First-principles data

Within r2SCAN, cubic Cu<sub>2</sub>O (space group Pn-3m, No. 224) is found to have a bulk modulus B of 127 GPa. When Cu2O (Pn-3m) is measured, the bulk modulus is 111.96 GPa (298 K, adiabatic).

the trigonal BeGeAs<sub>2</sub> (11-20) surface (space group P3m1, No. 156) (slab thickness = 9.5 Å) was studied in PBEsol, where its nearest-neighbor distance averaged over all atoms equals 2.269 Å, its film thickness measured between the outermost atomic centers equals 7.988 Å and its minimum nearest-neighbour distance equals 2.170 Å.

Within HSE06@PBE, the alpha-cristobalite SiO<sub>2</sub> (001) surface (space group P4<sub>1</sub>2<sub>1</sub>2, No. 92) (slab thickness = 12.4 Å) is found to have an electron affinity χ of 3.93 eV. When SiO2 (phase not stated) is measured, the electron affinity is 0.9 eV.

Within LDA, a sheet of BP (space group Fmm2) (5 layers) is found to have an energy of cleavage of 0.05 J m-2.